DFT results

freestanding HfO₂ membrane with (112) faces and 8 cation layers, derived from the tetragonal P42/nmc polymorph, indexed on a 3.6 × 3.6 × 5.2 Å cell, with 1 × (O added as a peroxide) on each face per 36 Å² cell; r²SCAN+rVV10 (remark: not checked against measurements); spacing between cation layers 7 and 8 (counted from the face with the higher vacuum level): 1.518 Å
freestanding ZrO₂ membrane with (112) faces and 8 cation layers, derived from the tetragonal P42/nmc polymorph, indexed on a 3.6 × 3.6 × 5.2 Å cell, with 1 NH3 taken up on each face per 37 Å² cell; r²SCAN+rVV10 (remark: not checked against measurements; it may have no barrier to the lower form; sensitive to the arrangement of H; only metastable); spacing between cation layers 7 and 8 (counted from the face with the higher vacuum level): 1.671 Å
Pca2_1 Hf₀.₅Zr₀.₅O₂ (111) slab in vacuum (8 cation layers), polar axis c, Hf and Zr in alternate planes, with 4 H2O taken up on each face and 1 × (H⁺ taken off on the positive face and H⁺ added on the negative face) per 45 Å² cell; r²SCAN+rVV10 (remark: not checked against measurements); spacing between cation layers 7 and 8 (counted from the polarization's positive face): 2.940 Å